{"compound": "wolframite-type zinc molybdate", "system": "(001) surface plane, 9.7 Å thick film", "method": "TASK", "conduction band minimum below the vacuum level [eV]": 4.2}